Co_Mo at the (211) twin boundary in C11b MoSi2 (areal solute density 1/0.85 nm⁻²) was studied in r2SCAN (remark: not checked against measurements), where its lowest segregation energy, referenced to a substitutional site in bulk MoSi2 (negative values favour segregation) equals -0.78 eV.
S replacing Mo at the coincidence heterointerface of the tetragonal polymorph of MoSi2, (110) face, and the N-terminated (0001) face of WC-prototype TaN (on the most loosely packed Mo site, 0.71 nm²/solute, 4:9 matched surface cells, rotated 0.1°, TaN strained by 2.8%/2.5%) was studied in r2SCAN (remark: not checked against measurements; an idealized interface, with no sites tried inside the TaN; the solute relaxes over 1 Å off that site), where its E_seg vs. substitutional solute in bulk MoSi2 (E_seg < 0: segregation favored) equals -3.95 eV.